Computed values

Within PBEsol + dilute-defect thermodynamics with r2SCAN vibrations, antisite platinum on the aluminum sublattice (Pt(Al)) in Pt-Al compound Pt₂Al₃ (space group P3̄m1) (Wyckoff multiplicity 2, site symmetry 3m.) (remark: not checked against measurements) is found to have a base-10 logarithm of the equilibrium number of defects per lattice site at 400 °C in the stoichiometric compound of -18.0, a log10 of the equilibrium defect concentration per lattice site at 400 °C with 0.2 at.% excess Al of -27.4 and a log10 of the equilibrium defect concentration per lattice site at 400 °C with 0.2 at.% excess Pt of -7.5. Within r2SCAN + dilute-defect thermodynamics with r2SCAN vibrations, Al on Re's site in Re2Al (space group I4/mmm) (remark: not checked against measurements) is found to have a base-10 logarithm of the equilibrium number of defects per lattice site at 400 °C in the stoichiometric compound of -10.0, a log10 of the equilibrium defect concentration per lattice site at 400 °C with 0.2 at.% excess Al of -2.7 and a log10 of the equilibrium defect concentration per lattice site at 400 °C with 0.2 at.% excess Re of -17.2. A tungsten-site vacancy (V(W)) in W₅Si₃ (pentatungsten trisilicide) (space group I4/mcm) (on the 16-fold Wyckoff site (m..)) was studied in PBEsol + dilute-defect thermodynamics with r2SCAN vibrations (remark: the same calculation in r2SCAN missed its lab check on diffusion in compounds), where its base-10 logarithm of the equilibrium number of defects per lattice site at 400 °C in the stoichiometric compound equals -10.9, its log10 of the equilibrium defect concentration per lattice site at 400 °C with 0.2 at.% excess Si equals -8.7 and its log10 of the equilibrium defect concentration per lattice site at 400 °C with 0.2 at.% excess W equals -12.0. Interstitial Al in RhAl (space group Pm-3m) (Al-Rh dumbbell on Rh's site, oriented about ⟨1-10⟩) was studied in r2SCAN + dilute-defect thermodynamics with r2SCAN vibrations (remark: not checked against measurements), where its base-10 logarithm of the equilibrium number of defects per lattice site at 400 °C in the stoichiometric compound equals -54.9, its log10 of the equilibrium defect concentration per lattice site at 400 °C with 0.2 at.% excess Al equals -49.6 and its log10 of the equilibrium defect concentration per lattice site at 400 °C with 0.2 at.% excess Rh equals -60.2.